Simulation summary

Within rev-vdW-DF2, the band of the Si-O stretch of OH bonded to Al and Si (one mode per cell) at the reacting site after the step O-SiMe3* + AlMe2(OiPr) → O-AlMe(OiPr)* + SiMe4 (earlier: SiMe3(NMe2) binds at O-H and loses NMe2 as HNMe2) on α-cristobalite SiO2(101) surface with 4.9 single silanol groups per nm² (slab model with a cell area of 1.6 nm²) (remark: the product may have lower forms) is found to have a mean length of the stretching bonds of 1.703 Å.
The band of the Si-N stretch of NH2 bonded to Si (mixed with the motion of the slab's own bonds; the lower in wavenumber of 2 such; one mode per cell) at the reacting site after the step Ru(dmbd)(CO)3 → Ru(dmbd)(CO)2* + CO (dmbd = 2,3-dimethylbutadiene) on β-Si3N4(0001) with 6.0 NH2 and 6.0 NH per nm² (1.5 nm² cell) was studied in PBEsol (remark: the product may have lower forms), where its mean length of the stretching bonds equals 1.759 Å.
Within r2SCAN+rVV10, the band of the O-H stretch of OH bonded to two Al (one mode per cell) at the reacting site after the step O-SiMe3* + AlMe3 → O-AlMe2* + SiMe4 (earlier: SiMe3(NMe2) binds at O-H and loses NMe2 as HNMe2) on hydroxylated α-Al2O3(0001), with 15.3 bridging OH per nm² (1.4 nm² cell) (remark: the product may have lower forms) is found to have a mean length of the stretching bonds of 0.958 Å and a Cartesian force constant between the bond's two atoms (along the bond) of 51.0 eV/Å².
Within rev-vdW-DF2, the band of the antisymmetric Mo-O stretch of O bonded to Hf and Mo (one mode per cell) at the reacting site after the step O-MoO2Cl* + H2O → O-MoO2(OH)* + HCl (earlier: MoO2Cl2 binds at O-H and loses Cl as HCl) on hydroxylated monoclinic HfO2(-111), with 2.3 terminal OH and 2.3 bridging OH per nm² (1.3 nm² cell) (remark: the product may have lower forms) is found to have a mean length of the stretching bonds of 1.798 Å.
The band of the symmetric C-H stretch of CH3 bonded to C (4 modes per cell) at the reacting site after the step Si-H* + Ir(acac)3 → Si-Ir(acac)2* + Hacac on H-passivated Si(100)-2×1 surface made up of H–Si–Si–H dimers (slab model with a cell area of 1.2 nm²) was studied in rev-vdW-DF2 (remark: the product may have lower forms), where its mean length of the stretching bonds equals 1.102 Å.
Within rev-vdW-DF2, the band of the C-C stretch of CH3 bonded to C (2 modes per cell) at the reacting site after the step ZnEt2 → ZnEt* + Et* on Ru(0001) (clean) (slab model with a cell area of 1.0 nm²) (remark: the product may have lower forms) is found to have a mean length of the stretching bonds of 1.535 Å.